## Ni5CuAu3 (space group Imm2)
PBEsol+DMFT results
largest paramagnetic-state d-shell local moment at long times: 0.379 μ_B
instantaneous d-shell moment (maximum over sites): 1.021 μ_B
quasiparticle mass enhancement: 2.526

## dolomite-type MnB2SnO6
PBEsol+DMFT results
largest paramagnetic-state d-shell local moment at long times: 4.872 μ_B
instantaneous d-shell moment (maximum over sites): 4.885 μ_B

## NbCoAl intermetallic (space group #38)
PBEsol+DMFT results
largest paramagnetic-state d-shell local moment at long times: 0.223 μ_B
instantaneous d-shell moment (maximum over sites): 1.752 μ_B

## CrSi2 (space group Fddd), (001) surface, 10.5 Å film
PBEsol+DMFT results
largest paramagnetic-state d-shell local moment at long times: 1.535 μ_B
instantaneous d-shell moment (maximum over sites): 2.385 μ_B

## niobium sulfide Nb3S4 (space group #176), point defect Ru_Nb, 1 in 12
PBEsol+DMFT results
largest paramagnetic-state d-shell local moment at long times: 0.138 μ_B
instantaneous d-shell moment (maximum over sites): 1.658 μ_B

## B2 TiRu (space group #221), point defect Au_Ti, 1 in 16
PBEsol+DMFT results
largest paramagnetic-state d-shell local moment at long times: 0.067 μ_B
instantaneous d-shell moment (maximum over sites): 1.561 μ_B

## FeCo2 intermetallic (space group #123)
PBEsol+DMFT results
largest paramagnetic-state d-shell local moment at long times: 2.362 μ_B
instantaneous d-shell moment (maximum over sites): 2.651 μ_B

## Nb2Sn2S7Se (space group #156)
PBEsol+DMFT results
largest paramagnetic-state d-shell local moment at long times: 0.249 μ_B
instantaneous d-shell moment (maximum over sites): 1.696 μ_B

## MnIr3 (space group I4/mmm), Mg substituting for Mn, 1 in 8
PBEsol+DMFT results
largest paramagnetic-state d-shell local moment at long times: 2.637 μ_B
instantaneous d-shell moment (maximum over sites): 3.100 μ_B

## titanium gold nitride Ti3AuN2 (space group #194)
PBEsol+DMFT results
largest paramagnetic-state d-shell local moment at long times: 0.128 μ_B
instantaneous d-shell moment (maximum over sites): 1.508 μ_B

## Ni7Sn (space group Fm-3m)
PBEsol+DMFT results
largest paramagnetic-state d-shell local moment at long times: 0.311 μ_B
instantaneous d-shell moment (maximum over sites): 1.054 μ_B

## lanthanum cobalt nickel arsenide LaCoNiAs2 (space group #119), (100) surface plane, 4.1 Å film
PBEsol+DMFT results
largest paramagnetic-state d-shell local moment at long times: 0.258 μ_B
instantaneous d-shell moment (maximum over sites): 1.432 μ_B
quasiparticle mass enhancement: 1.287

## zirconium cobalt germanide Zr4Co7Ge6 (space group #229)
PBEsol+DMFT results
largest paramagnetic-state d-shell local moment at long times: 0.175 μ_B
instantaneous d-shell moment (maximum over sites): 1.433 μ_B

## Sr2CuO2ClBr (space group #107)
PBEsol+DMFT results
largest paramagnetic-state d-shell local moment at long times: 0.811 μ_B
instantaneous d-shell moment (maximum over sites): 0.922 μ_B

## palladium nickel selenide Pd3NiSe8 (space group #12)
PBEsol+DMFT results
largest paramagnetic-state d-shell local moment at long times: 0.105 μ_B
instantaneous d-shell moment (maximum over sites): 1.087 μ_B
quasiparticle mass enhancement: 1.082

## iron aluminum germanide FeAlGe (space group #107), point defect Al_Ge (q = 0), 27-atom cell
PBEsol+DMFT results
largest paramagnetic-state d-shell local moment at long times: 0.765 μ_B
instantaneous d-shell moment (maximum over sites): 1.768 μ_B